DFT results

Ti2TaMoC3 [P1] / LDA (remark: doubtful: it includes the strain energy of another functional's geometry) / E_rel (reference: P-1 ordering, 80% unlike pairs) -4.199 meV atom⁻¹